- CsRb2Na3Bi2 in R-3m: HSE06 frequency of the lowest Γ-point optical mode (negative values denote imaginary frequencies) 11.59 cm-1
- NbTiN in P4/nmm: HSE12+SOC DOS within ~0.2 eV of EF 0.288 states/eV per atom